- HfO2 (Pca21), W on Hf's site, net spin 3 μB at charge -1 and 2 μB at charge -2: HISS (remark: one charge is never the lowest (negative U); this method missed its lab check) double acceptor level (-/2-) above Ev 6.16 eV, double acceptor level (-/2-) below Ec 0.81 eV
- (101) surface of α-cristobalite SiO2 with a single-silanol density of 4.9 nm⁻², N atom (in C6H17HfN2S; bonded to 2 C and Hf; one of 2 alike) of the adsorbed product of the step O-Hf(NEtMe)3* + H2S → O-Hf(NEtMe)2(SH)* + HNEtMe (earlier: Hf(NEtMe)4 binds at O-H and loses NEtMe as HNEtMe), at a coverage of 0.61/nm²: r²SCAN+rVV10 (remark: the product may have lower forms) minimum N–C bond length 1.45 Å, longest N–C bond 1.46 Å, N–Hf bond length 2.01 Å, vertical offset Δz from the highest non-H atom of the pre-adsorption surface 2.6 Å
- wurtzite aluminium nitride, substitutional Ge on the Al site next to the N vacancy, spin state with total moment 0 μB for defect charge +2 and 1 μB for defect charge +1: HISS (remark: such values missed their lab check) Franck–Condon relaxation energy in charge state +2 after a vertical transition from charge state +1 1.02 eV, Huang–Rhys factor S for relaxation in charge state +2 from the geometry of charge state +1 31, effective phonon energy at charge +2, +2/+1 configuration coordinate 28 meV, Franck–Condon relaxation energy in charge state +1 after a vertical transition from charge state +2 1.12 eV, Huang–Rhys factor S for relaxation in charge state +1 from the geometry of charge state +2 28, effective phonon energy at charge +1, +2/+1 configuration coordinate 34 meV
- amorphous In-Zn oxide (In:Zn = 1:5), O atom (bonded to 2 In and 2 Zn; 3.08 Å from the defect) at interstitial H (charge +1; as a hydroxyl; nearest metals Zn at 2.2 Å, Zn at 2.3 Å, Zn at 2.4 Å, Zn at 2.5 Å and Zn at 2.6 Å): r2SCAN meta-GGA (remark: such values missed their lab check; a learned potential made the glass) oxygen-17 quadrupolar coupling C_Q 2.31 MHz, asymmetry parameter of the nuclear quadrupole interaction 0.60
- clean 2×1-reconstructed Si(001) surface, band of the antisymmetric Si-Cl stretch of Cl bonded to Si (one mode per cell) at the reacting site after the step SiH2Cl2(g) → SiHCl2* + H* (at the two atoms of one dimer (bare Ge and bare Ge)), simulation cell of 2.4 nm²: DFT (PBEsol) (remark: not checked against measurements; the product may have lower forms) out-of-plane IR intensity per cell 0.4 km/mol
- monoclinic (P21/c) HfO2 with Er on 6.25% of the cation sites and compensating vacancies on 1.56% of the O sites, clamped to the polar phase's (001) plane at 0% biaxial strain, in its own lowest orientation, one quasi-random Hf30Er2O63 cell: DFT-LDA (remark: not checked against measurements) energy relative to the polar o-phase (Pca2_1) film -31.4 meV per formula unit
- monoclinic (P21/c) ZrO2 with Ho on 6.25% of the cation sites and compensating vacancies on 1.56% of the O sites, stress-free, one quasi-random Zr30Ho2O63 cell: HSE06 on r²SCAN+rVV10 geometries (remark: not checked against measurements; 4f levels left out) theoretical band-gap energy (counting any defect levels) 5.11 eV
- abstraction Ga(CH3)3(g) + Br(g) → Ga(CH2)(CH3)2(g) + HBr(g): ωB97X-D3(BJ) ΔS_rxn at 298 K and 1 bar 30.7 J/(mol K), ΔZPE of reaction -16.9 kJ/mol
- thermal-mode ALD Co on Co(0001) (precursor: CoCl2, co-reactant: CH3CH2OH), doses: 10 Pa for 2 s then 100 Pa for 10 s, with 5 s purges: a mean-field microkinetic model on optB88-vdW//rev-vdW-DF2 (worse than guessing on published processes) (remark: this model missed its lab check; growth may be false or begin too cold, as the functionals may put it too far downhill; no growth of Co, with solid CoCl2 favoured) net Co GPC at 100 °C 0.00 atoms/nm², net Co GPC at 200 °C 0.00 atoms/nm²
- bare β-Ga2O3(010), surface Ga atom (bonded to 5 O, and to O of the adsorbate; 1.6 Å below the adsorbate-free surface's top heavy atom) beside intact adsorbed acetic acid, coverage 0.73 per nm²: r²SCAN ΔSCF on r²SCAN+rVV10 geometries (remark: its lab check passed, but had no case like this; the surface is metastable, as it has a lower form; at best metastable, as a reacted form is lower; a bond of the surface opens) Ga 2p3/2 BE shift from the substrate signal 0.04 eV, Ga 2p3/2 initial-state shift vs. the substrate line -0.03 eV, screening component of the substrate-referenced gallium 2p3/2 binding-energy shift 0.07 eV
- amorphous In-Ga-Zn oxide (In:Ga:Zn = 2:1:3), O atom (bonded to 1 In and 2 Ga; 2.56 Å from the defect) at interstitial H (charge -1; as a hydroxyl; nearest metals Zn at 2.5 Å, Zn at 2.6 Å, In at 2.8 Å, Ga at 3.0 Å and In at 3.2 Å): r2SCAN meta-GGA (remark: not checked against measurements; a learned potential made the glass; it may ionize in a larger cell; metals trap two of the electrons, and in HSE06 such forms are almost never as stable as charge +1; includes a lasting rearrangement of the glass; without the cell's charged background, about 0.2 eV higher per unit of positive charge; with the core hole its sign may differ) initial-state O 1s core-level shift (CLS) from the mean O binding energy in the defect-free film 0.28 eV, initial-state contribution to the O 1s binding energy shift, referenced to the same atom with no defect present 0.18 eV
- cubic MgO (magnesia) (Fm-3m), substitutional F on the O site next to substitutional Sc on the Mg site, energetically preferred configuration in each charge state: HSE06 hybrid DFT (remark: the pair may not be bound; not checked against measurements) formation energy change ΔE_form at the VBM for defect charge +2 and a -1.5% hydrostatic change in cell volume 132 meV, formation energy change ΔE_form at the VBM for defect charge +2 and a +1.5% hydrostatic change in cell volume -128 meV, strain-induced change in formation energy of the defect in charge state +2 with the Fermi level at the valence band maximum, most favourable orientation, (001) biaxial strain of -2% 346 meV, strain-induced change in formation energy of the defect in charge state +2 with the Fermi level at the valence band maximum, most favourable orientation, (001) biaxial strain of +2% -176 meV, change in defect formation energy at -1% strain under uniaxial stress along [110] for charge state +2, most favorable orientation, Fermi level at the VBM 121 meV, change in defect formation energy at +1% strain under uniaxial stress along [110] for charge state +2, most favorable orientation, Fermi level at the VBM 34 meV